At the r²SCAN level, MgRh$_{2}$Zn$_{6}$ (space group C2/m, #12) shows a mean Bader basin volume (Mg) of 5.2 Å³, a mean Bader basin volume (Rh) of 19.3 Å³ and a mean Bader basin volume (Zn) of 13.7 Å³. According to r²SCAN+rVV10, ZnSbO$_{2}$Cl (space group P2$_{1}$/m, #11) has a mean Bader basin volume (Zn) of 10.3 Å³, a mean Bader basin volume (Sb) of 18.6 Å³, a mean Bader basin volume (O) of 12.8 Å³ and a mean Bader basin volume (Cl) of 26.1 Å³. At the r²SCAN+rVV10 level, C$_{14}$H$_{10}$Ag$_{2}$N$_{2}$O$_{9}$ (space group C2/c, #15) shows a mean Bader basin volume (Ag) of 20.3 Å³, a mean Bader basin volume (C) of 9.2 Å³, a mean Bader basin volume (O) of 15.5 Å³, a mean Bader basin volume (N) of 7.1 Å³ and a mean Bader basin volume (H) of 4.7 Å³. According to r²SCAN, ordered Hf$_{0.5}$Ti$_{0.5}$CoIrZn (space group P-4m2, #115) has a mean Bader basin volume (Hf) of 11.9 Å³, a mean Bader basin volume (Ti) of 9.0 Å³, a mean Bader basin volume (Co) of 13.1 Å³, a mean Bader basin volume (Ir) of 21.1 Å³ and a mean Bader basin volume (Zn) of 11.3 Å³.